DFT results

With r2SCAN, we obtain for an O atom (bonded to 3 Ga; 3.14 Å from the defect) at an O vacancy holding one H (charge -1; as H on metal; the missing O was bonded to 1 In and 2 Ga; nearest metals Ga at 1.7 Å, In at 1.9 Å, Ga at 2.1 Å, Ga at 3.1 Å and Ga at 3.6 Å) in amorphous indium-gallium oxide (1:5 In:Ga) (remark: such values missed their lab check; a learned potential made the glass; metals trap two of the electrons, and in HSE06 such forms are almost never as stable as charge +1) a quadrupole coupling C_Q of ¹⁷O of 5.43 MHz and a field-gradient asymmetry η of 0.22.

Calculations on Ni at the Cu/SiO$_2$ coincidence phase boundary, (111) plane of Cu against the O-terminated (0001) plane of α-quartz SiO$_2$ (ground-state solute site, one solute per 0.66 nm² of interface, lattice-matched at 4:1 surface cells with a 0° twist, SiO$_2$ strained by 2.8% and 2.8%) with r2SCAN (remark: an idealized interface, with no sites tried inside the SiO2) yield a shortest Ni-Cu distance from the solute of 2.41 Å, a Bader charge of the Ni solute of -0.06 e, a Hirshfeld magnetic moment of the Ni solute of 0.00 μB and a Voronoi volume of the Ni solute of 11.1 Å³.

Calculations on the surface step Rh(acac)(CO)$_2$* → Rh(CO)$_2$* + acac* on the rhodium (211) surface predosed with 5.6 Al per nm² (1.78 nm² cell, acac: acetylacetonate) with rev-vdW-DF2 (remark: the barrier may be too high, as the path starts above the reactants' lowest state; further bonds break past the saddle) yield a Rh-C distance in the transition state (breaking bond) of 2.94 Å, a magnitude of the transition state's imaginary frequency (rigid slab) of 108 cm-1, a net Bader charge on the adsorbate in the transition state of -1.79 e and a zero-point correction to the forward barrier of -0.03 eV.

Calculations on a Ga atom (bonded to 4 O; 3.68 Å from the defect) at an O vacancy holding one H (charge -1; as H on metal; the missing O was bonded to 1 Ga and 3 Zn; nearest metals Ga at 1.6 Å, Zn at 1.8 Å, Zn at 2.1 Å, Zn at 2.7 Å and Ga at 3.2 Å) in amorphous gallium-zinc oxide (1:5 Ga:Zn) with r2SCAN (remark: not checked against measurements; a learned potential made the glass; metals trap two of the electrons, and in HSE06 such forms are almost never as stable as charge +1; without the cell's charged background, about 0.2 eV higher per unit of positive charge; with the core hole its sign may differ) yield an initial-state Ga 1s binding-energy shift (relative to its element's mean in the defect-free film) of 0.10 eV and an initial-state Ga 1s binding-energy shift (relative to the same atom without the defect) of 0.11 eV.

Calculations on an In atom (neighbours O at 2.04, 2.04 and 2.15 Å; nearest metal Zn at 3.13 Å; 2.71 Å from the defect) with the most spin in its sphere at an O vacancy holding one H (charge 0; as H on metal; the missing O was bonded to 4 In; nearest metals In at 1.8 Å, In at 2.4 Å, In at 2.7 Å, In at 2.7 Å and Zn at 3.4 Å) in amorphous indium-zinc oxide (5:1 In:Zn) with HSE06 on r²SCAN geometries (remark: not checked against measurements; a learned potential made the glass; it may ionize in a larger cell; this method's Ga and In couplings were 30 to 70% too small in two measured radicals; the isotropic part lacks core polarization; this form is never the stable one in HSE06) yield an isotropic ¹¹⁵In hyperfine coupling of 3611 MHz, a principal ¹¹⁵In hyperfine value (smallest in size) of 3511 MHz, a principal ¹¹⁵In hyperfine value (middle in size) of 3512 MHz and a principal ¹¹⁵In hyperfine value (largest in size) of 3811 MHz.

Calculations on a Si atom (bonded to C and 3 Cl, and to O of the surface) of intact adsorbed SiMeCl3 on a-HfO$_2$ (6.7 OH/nm²) (surface coverage 0.84 nm⁻²) with HSE06 ΔSCF on r²SCAN+rVV10 geometries (remark: not checked against measurements; one small patch, and a learned potential made the glass; at best metastable, as a reacted form is lower; a bond of the surface opens) yield a core-level Si 2p3/2 binding-energy shift (relative to Si bonded to C and 3 Cl in gaseous SiMeCl3) of -1.91 eV.

With r2SCAN, we obtain for an O atom (bonded to 4 In; 2.47 Å from the defect) at an O vacancy (charge +2; the missing O was bonded to 3 In and 1 Ga; nearest metals In at 2.1 Å, Ga at 2.2 Å, In at 2.3 Å, In at 2.6 Å and Ga at 3.4 Å) in amorphous In-Ga oxide (In:Ga = 1:1) (remark: such values missed their lab check; a learned potential made the glass) a quadrupole coupling C_Q of ¹⁷O of 3.33 MHz and a field-gradient asymmetry η of 0.29.

Calculations on the reaction 1/2 Cl2(g) → Cl(surface) on Cl-adsorbed In$_{0.5}$Ga$_{0.5}$As(110) (θ = 12.3 Cl/nm², initially adsorbate-free surface) (1.46 nm² supercell) with r²SCAN+rVV10 (remark: this method missed its lab check on metals; a rebuilt layer, which a real surface needn't reach; the alloy is an ordered stand-in) yield a mean reaction energy (from zero up to this coverage) of -1.67 eV and a mean reaction energy (from 11.0 per nm² up to this coverage) of -1.26 eV.

With TASK on r²SCAN geometries, we obtain for diamond (Fd-3m) with 0.781% of the C atoms replaced by Si (1.4×10²¹ cm⁻³) (periodically repeated neutral dopants, lattice constants fixed at the undoped r2SCAN values, no SOC) (remark: the same calculation in HSE06 missed its lab check) a calculated change in the band gap on doping (between the host-like band edges) of -0.085 eV.

Calculations on substitutional Ge on the Ga site next to a N-site vacancy in GaN (gallium nitride) (M$_{tot}$ = 0 μ_B at q = +2, M$_{tot}$ = 1 μ_B at q = +1, metastable state at q = +1) with HISS (remark: the pair isn't bound at some charges; such values missed their lab check) yield a relaxation energy (charge +2, from the geometry of charge +1) of 0.84 eV, a Huang Rhys factor (charge +2, from the geometry of charge +1) of 36, an effective phonon energy (charge +2, along the +2/+1 configuration coordinate) of 20 meV, a relaxation energy (charge +1, from the geometry of charge +2) of 0.85 eV, a Huang Rhys factor (charge +1, from the geometry of charge +2) of 35 and an effective phonon energy (charge +1, along the +2/+1 configuration coordinate) of 21 meV.

With PBEsol on HSE06 geometries, we obtain for Ti on Mg's site next to interstitial H in MgO (Fm-3m) (charge 0, spin 1/2, about Cs symmetry, nucleus: Ti with 1 H at 1.62 Å and 6 O at 2.15 to 2.18 Å, part of the defect and with the most spin) (remark: transition-metal guests' couplings missed their lab check; much of the isotropic part may be the PAW potential's error; the orbital term is left out, and may be large) an isotropic ⁴⁷Ti hyperfine coupling a of 35.7 MHz.

With rev-vdW-DF2, we obtain for CH3 adsorbed on Ru(10-15) precovered with 5.9 C2H5 per nm² (1.35 nm² cell) (remark: the layer rearranges into a higher form than its reference, and a lower one may exist; the layer has a lower arrangement that the search missed; the search may have missed a lower arrangement of the layer) a net Bader charge on the adsorbate of -0.27 e, a work function change on adsorption of -0.08 eV and a highest harmonic wavenumber of the adsorbate of 3007 cm-1.

With optB88-vdW//rev-vdW-DF2, we obtain for Mo(CH2CHCH2)Cp(CO)2 adsorbed on Mo(321) precovered with 1.8 CH2CHCH2 per nm² (supercell area of 1.67 nm²) (remark: the same calculation in rev-vdW-DF2 missed its lab check on clean surfaces; the layer rearranges into a higher form than its reference, and a lower one may exist; an adsorbate's ring lies on the surface, and has nearly left its metal; an adsorbed state may be short-lived; the search may have missed a lower arrangement of the layer) a change in adsorption energy from the clean surface (positive if weaker) of 0.51 eV.

Calculations on substitutional Bi on the Zr site in monoclinic zirconia (total magnetic moment 0 μB for q = +1 and 1 μB for q = 0) with r2SCAN (remark: one charge is never the lowest (negative U); such values missed their lab check) yield an emission width at 0 K (electron capture at charge +1) of 0.60 eV.

Calculations on an O atom (bonded to 1 In, 1 Ga and 1 Zn; 3.98 Å from the defect) at an O vacancy holding two H (charge 0; as two H on metals; the missing O was bonded to 2 In, 1 Ga and 1 Zn; nearest metals Zn at 1.7 Å, Ga at 2.0 Å, In at 2.8 Å, In at 2.8 Å and In at 3.2 Å) in a-InGaZnO (In:Ga:Zn = 3:2:1) with LAK on r²SCAN geometries (remark: such values missed their lab check; a learned potential made the glass; includes a lasting rearrangement of the glass) yield a quadrupole coupling C_Q of ¹⁷O of 5.19 MHz.

Calculations on AlCl3 on Al/Cu-terminated η2-CuAl(001) (axis setting b < c < a) with optB88-vdW//rev-vdW-DF2 (remark: the same calculation in rev-vdW-DF2 missed its lab check) yield an adsorption energy (negative if bound) of -2.28 eV and a formation energy (against Al(s), HCl(g) and H2(g)) of -5.56 eV.

With r²SCAN with HSE06 band edges, we obtain for substitutional Ir on the Ba site in rhombohedral barium titanate (remark: spin-orbit coupling matters here, and is left out; less sure for a partly filled d or f shell; the host's gap is unsure) a transition level above valence band (+1/-1) of 2.73 eV and a transition level below conduction band (+1/-1) of 1.23 eV.

With DD-RSH-CAM, we obtain for a N interstitial in rutile germanium dioxide (remark: a lower state may be missing; the host's gap may be too wide; this method missed its lab check) a transition level above valence band (+3/0) of 2.69 eV and a transition level below conduction band (+3/0) of 2.51 eV.

Calculations on substitutional Sb on the Zn site in rhombohedral ZnInGaO$_4$ (indium gallium zinc oxide) (No. 160) (ordered model, q = +2, 1 unpaired electron(s), no phonon–free-carrier scattering, 1×10²⁰ cm⁻³ defects, direction-averaged) with r²SCAN + T-matrix and Boltzmann transport (remark: this method missed its lab check on dopants that give free carriers; the defect's scattering is probably a little low; leaves out scattering by the defect's spin or reorientation; the real, disordered material conducts heat much less well; probably a little high, from the phonon mesh) yield a reduction of the lattice thermal conductivity at 300 K of 48 % and an added thermal resistivity at 300 K of 38 m K/kW.

Calculations on a Ga atom (with a share of the trapped electrons; neighbours O at 1.88, 1.90 and 2.01 Å; nearest metal Ga at 2.64 Å; 1.57 Å from the defect) at an O vacancy (charge 0; the missing O was bonded to 1 In and 2 Ga; nearest metals Ga at 1.6 Å, Ga at 1.6 Å, In at 2.3 Å, Ga at 3.5 Å and Ga at 3.8 Å) in amorphous In-Ga-Zn oxide (In:Ga:Zn = 2:3:1) with r2SCAN (remark: not checked against measurements; a learned potential made the glass; with the core hole its sign may differ) yield an initial-state Ga 1s binding-energy shift (relative to its element's mean in the defect-free film) of 0.58 eV and an initial-state Ga 1s binding-energy shift (relative to the same atom without the defect) of 0.15 eV.

With transition-state theory on r²SCAN+rVV10, we obtain for an isolated Si adatom on Cu(110) (remark: this method missed its lab check on barriers) a rate per path of hopping in the second easiest direction (25 °C) of 9.1e-16 s⁻¹, a rate per path of hopping in the second easiest direction (100 °C) of 3.4e-10 s⁻¹, a rate per path of hopping in the second easiest direction (250 °C) of 0.00076 s⁻¹ and a rate per path of hopping in the second easiest direction (400 °C) of 2.5 s⁻¹.

With PW6B95-D3(BJ)//ωB97X-D3(BJ), we obtain for the gas-phase proton-transfer reaction SiH$_2$ClNH$_2$ + NH$_3$ → SiH$_2$(NH$_2$)$_2$ + HCl a reaction enthalpy at 298 K of 45.9 kJ/mol.

With PBEsol, we obtain for the band of the bend of OH bonded to three La (the highest in wavenumber of 3 such; one mode per cell) at the reacting site after the step O-H* + HfCl4 → O-HfCl3* + HCl on hydroxylated h-La$_2$O$_3$(0001) slab carrying 10.0 OH groups per nm² (1.2 nm² surface cell) (remark: such values missed their lab check in r2SCAN+rVV10; one of several forms of this termination; the product may have lower forms) a harmonic wavenumber of 730 cm-1.

With HSE06, we obtain for substitutional C on the O site next to substitutional Y on the Al site in alpha-alumina (charge 0, spin 1, about C1 symmetry, nucleus: Al with 5 O at 1.84 to 2.02 Å and 1 C at 2.10 Å, 2.1 Å from the atom with the most spin) a quadrupole coupling eQVzz/h of ²⁷Al of -3.98 MHz, a field-gradient asymmetry η of 0.64, a net spin on the atom (in its Voronoi cell) of 0.058 electrons, a net s spin on the atom (in its PAW sphere) of 0.007 electrons, a net p spin on the atom (in its PAW sphere) of 0.018 electrons and a net d spin on the atom (in its PAW sphere) of 0.013 electrons.